Calculated properties

## hexagonal titanium cobalt germanide (TiCoGe) (space group P-6m2)
HSEsol results
near-Fermi-level density of states (DOS, window half-width ≈ 0.4 eV): 0.405 states/eV per atom
spin polarization near the Fermi level: 3.01 %
largest single-site spin moment (m_max): 1.201 μ_B

## monoclinic intermetallic VAu (space group P2/m)
DFT (LDA) results
remark: doubtful: the cells may differ in a second way, such as a distortion that only some of them made, so their differences needn't come from the stated change
near-Fermi-level density of states (DOS, window half-width ≈ 0.4 eV): 1.130 states/eV per atom

## orthorhombic tungsten indium gallium oxide (W2InGaO8) (space group Imm2), pressurized to 4.5 GPa
r2SCAN-L results
near-Fermi-level density of states (DOS, window half-width ≈ 0.4 eV): 0.449 states/eV per atom

## rutile iridium(IV) oxide
TPSS results
near-Fermi-level density of states (DOS, window half-width ≈ 0.4 eV): 0.471 states/eV per atom

## CuAu-I-type MnNi
r2SCAN+rVV10 results
near-Fermi-level density of states (DOS, window half-width ≈ 0.4 eV): 0.668 states/eV per atom
largest single-site spin moment (m_max): 3.711 μ_B

## tetragonal intermetallic CrW3Cu4Al4 (space group I4mm)
DFT-PBEsol results
near-Fermi-level density of states (DOS, window half-width ≈ 0.4 eV): 0.445 states/eV per atom
shear modulus (VRH average): 78.80 GPa
Hill-averaged Young's modulus: 205.8 GPa
ω_max(Γ) of the simulation cell: 322.9 cm⁻¹
mixing energy relative to CrCuAl and WCuAl in the P4/nmm structure: 10.61 meV/atom
Poisson's ratio (Voigt–Reuss–Hill average): 0.306

## B2 YCu
rSCAN results
near-Fermi-level density of states (DOS, window half-width ≈ 0.4 eV): 0.620 states/eV per atom

## triclinic intermetallic V4AlZn5 (space group P1)
HISS results
near-Fermi-level density of states (DOS, window half-width ≈ 0.4 eV): 0.305 states/eV per atom

## trigonal hafnium zirconium titanium nitride (HfZr3Ti2N6) (space group P-3m1)
HSE12 results
near-Fermi-level density of states (DOS, window half-width ≈ 0.4 eV): 0.275 states/eV per atom

## Cs2ZnCl2F3 (space group Cmmm)
hybrid DFT (HSE06) results
near-Fermi-level density of states (DOS, window half-width ≈ 0.4 eV): 0.324 states/eV per atom
shear modulus (VRH average): 11.69 GPa
Hill-averaged Young's modulus: 30.05 GPa
ω_max(Γ) of the simulation cell: 481.8 cm⁻¹
Poisson's ratio (Voigt–Reuss–Hill average): 0.285
polycrystalline longitudinal sound velocity: 3.111 km/s

## orthorhombic intermetallic Ta3Nb2W (space group Cmmm)
WC results
near-Fermi-level density of states (DOS, window half-width ≈ 0.4 eV): 1.183 states/eV per atom

## orthorhombic Sc2Co2MnFeGe4 (space group C222)
PBEsol+SOC results
remark: not the ground state; doubtful: the result may owe much to the strain of another method's geometry
near-Fermi-level density of states (DOS, window half-width ≈ 0.4 eV): 0.925 states/eV per atom
largest single-site spin moment (m_max): 2.620 μ_B

## trigonal Ti3Te5Se (space group P31m)
rVV10 results
near-Fermi-level density of states (DOS, window half-width ≈ 0.4 eV): 0.554 states/eV per atom
shear modulus (VRH average): 19.21 GPa
Hill-averaged Young's modulus: 48.37 GPa
ω_max(Γ) of the simulation cell: 256.7 cm⁻¹
mixing energy relative to TiTe2 and TiSe2 in the P-3m1 structure: 4.207 meV/atom
Poisson's ratio (Voigt–Reuss–Hill average): 0.259

## HfZrAuCu (space group Cmm2)
r2SCAN+rVV10 results
near-Fermi-level density of states (DOS, window half-width ≈ 0.4 eV): 0.502 states/eV per atom

## cubic titanium vanadium carbide (TiV3C4) (space group Pm-3m)
DFT-PBEsol results
near-Fermi-level density of states (DOS, window half-width ≈ 0.4 eV): 0.488 states/eV per atom
shear modulus (VRH average): 224.0 GPa
Hill-averaged Young's modulus: 542.0 GPa
ω_max(Γ) of the simulation cell: 707.9 cm⁻¹
mixing energy relative to TiC and VC in the Fm-3m structure: 9.497 meV/atom
Poisson's ratio (Voigt–Reuss–Hill average): 0.210

## hexagonal intermetallic Sr2Ag6Al3Ga (space group P-6m2)
DFT-PBEsol results
remark: doubtful
near-Fermi-level density of states (DOS, window half-width ≈ 0.4 eV): 0.433 states/eV per atom

## orthorhombic scandium cobalt iridium boride (ScCoIr2B2) (space group Cccm), ε_biax = -2% in the (010) plane
GAM results
near-Fermi-level density of states (DOS, window half-width ≈ 0.4 eV): 0.459 states/eV per atom
energy relative to the unstrained structure: 14.19 meV/atom
mean biaxial stress (tension positive): -9.541 GPa

## tetragonal Ir2CoNiCu2Al6 (space group I4mm)
PBEsol+SOC results
near-Fermi-level density of states (DOS, window half-width ≈ 0.4 eV): 0.293 states/eV per atom

## W2V4C5Si (space group P3m1)
OFR2 results
near-Fermi-level density of states (DOS, window half-width ≈ 0.4 eV): 0.640 states/eV per atom

## monoclinic intermetallic MgZnHf4In6 (space group C2/m)
r2SCAN+SOC results
near-Fermi-level density of states (DOS, window half-width ≈ 0.4 eV): 0.364 states/eV per atom

## monoclinic NbSeS (space group Pm)
r2SCAN+D3(BJ)-ATM results
near-Fermi-level density of states (DOS, window half-width ≈ 0.4 eV): 0.651 states/eV per atom

## tetragonal intermetallic Fe2Al (space group I4/mmm)
LDA (VWN) results
near-Fermi-level density of states (DOS, window half-width ≈ 0.4 eV): 1.096 states/eV per atom
spin polarization near the Fermi level: 20.39 %
largest single-site spin moment (m_max): 1.683 μ_B

## cubic rhodium silicide (RhSi2) (space group Fm-3m)
DFT (LDA) results
near-Fermi-level density of states (DOS, window half-width ≈ 0.4 eV): 0.322 states/eV per atom

## orthorhombic intermetallic VIr5 (space group Cmmm)
DFT-PBEsol results
remark: doubtful: it relaxed to a cell whose proportions differ from the given one's by over 8%
near-Fermi-level density of states (DOS, window half-width ≈ 0.4 eV): 0.736 states/eV per atom

## monoclinic intermetallic Co4Ir2Ni3 (space group C2/m)
vdW-DF2 results
near-Fermi-level density of states (DOS, window half-width ≈ 0.4 eV): 1.604 states/eV per atom
spin polarization near the Fermi level: -30.92 %
largest single-site spin moment (m_max): 1.642 μ_B
mixing energy relative to Ir2Ni and Co2Ni in the P-3m1 structure: 20.91 meV/atom

## orthorhombic SnSO (space group P2_12_12)
optB86b-vdW results
near-Fermi-level density of states (DOS, window half-width ≈ 0.4 eV): 0.082 states/eV per atom

## orthorhombic intermetallic Co2RhNi3Mg6 (space group Immm), ε_biax = -1% in the (001) plane
r2SCAN+SOC results
near-Fermi-level density of states (DOS, window half-width ≈ 0.4 eV): 0.630 states/eV per atom
energy relative to the unstrained structure: 2.026 meV/atom
mean biaxial stress (tension positive): -2.415 GPa

## tetragonal PdPtNi2GeSi (space group P4mm)
mBEEF results
near-Fermi-level density of states (DOS, window half-width ≈ 0.4 eV): 0.197 states/eV per atom

## tetragonal intermetallic Ir8CoRu (space group P4/m)
SCAN+rVV10 results
near-Fermi-level density of states (DOS, window half-width ≈ 0.4 eV): 0.885 states/eV per atom
mixing energy relative to Ir4Co and Ir4Ru in the I4/m structure: 29.67 meV/atom

## orthorhombic Zr3Ti3MnCo2Pd3 (space group Cmm2)
hybrid DFT (HSE06) results
near-Fermi-level density of states (DOS, window half-width ≈ 0.4 eV): 0.470 states/eV per atom
mixing energy relative to ZrTiCoPd and ZrTiMnPd in the P4mm structure: -9.808 meV/atom

## tetragonal strontium iridium iron germanide (SrIrFeGe2) (space group I-4m2)
DFT-PBEsol results
near-Fermi-level density of states (DOS, window half-width ≈ 0.4 eV): 0.687 states/eV per atom
spin polarization near the Fermi level: -29.17 %
ω_max(Γ) of the simulation cell: 278.9 cm⁻¹
largest single-site spin moment (m_max): 0.528 μ_B

## Zr2Ti3MoC6 (space group P4/mmm)
GAM results
near-Fermi-level density of states (DOS, window half-width ≈ 0.4 eV): 0.342 states/eV per atom